DFT results

## RuCo2NiSi8 (ruthenium cobalt nickel silicide) in P2/m, monoclinic
PBE results
density of states within about 0.4 eV of the Fermi energy: 0.338 states/eV per atom

## NiO, sheet
PBEsol results
density of states within about 0.4 eV of the Fermi energy: 0.963 states/eV per atom
spin polarization near the Fermi level: -49.17 %
largest on-site spin moment: 0.844 Bohr magnetons

## W2SO9 in Cmmm, at 6 GPa
PBE results
density of states within about 0.4 eV of the Fermi energy: 0.124 states/eV per atom

## W-Fe-Zn-Sn compound W2Fe4ZnSn in R-3m, rhombohedral, magnetic moments reversed on every other (10-10) plane
PBE results
density of states within about 0.4 eV of the Fermi energy: 0.629 states/eV per atom
largest on-site spin moment: 1.060 Bohr magnetons
ΔE relative to the FM-initialized calculation: 7.40 meV per Fe atom

## TaMo2N3 (tantalum molybdenum nitride) in P-6m2, hexagonal
PBE results
density of states within about 0.4 eV of the Fermi energy: 0.403 states/eV per atom

## In3Cu5O4 (indium copper oxide) in Cm, monoclinic, under an applied pressure of 2.5 GPa
PBE results
remark: doubtful
density of states within about 0.4 eV of the Fermi energy: 0.206 states/eV per atom

## FeNbTe4 (iron niobium telluride) in Pm, monoclinic
PBE results
density of states within about 0.4 eV of the Fermi energy: 0.661 states/eV per atom

## fcc Ru
PBE results
density of states within about 0.4 eV of the Fermi energy: 1.115 states/eV per atom

## Au-Ag-In compound Au3Ag4In5 in P3m1, trigonal, biaxially strained by -0.5% in the (0001) plane
PBE+D3(BJ) results
density of states within about 0.4 eV of the Fermi energy: 0.337 states/eV per atom
E(ε) − E(0): 0.381 meV per atom
average in-plane normal stress (+ tensile, − compressive): -0.635 GPa

## Ag-Cu-Al compound AgCu2Al in P3m1, trigonal
PW91 results
density of states within about 0.4 eV of the Fermi energy: 0.260 states/eV per atom

## ZrNb2V3N6 in P3m1, +2% uniaxial strain along [0001], other dimensions held
PBE results
density of states within about 0.4 eV of the Fermi energy: 0.403 states/eV per atom
E(ε) − E(0): 7.171 meV per atom
σ_uniaxial (tensile > 0): 11.84 GPa

## TiW3Al2C2 (titanium tungsten aluminum carbide) in P-6m2, hexagonal
AM05 results
density of states within about 0.4 eV of the Fermi energy: 0.537 states/eV per atom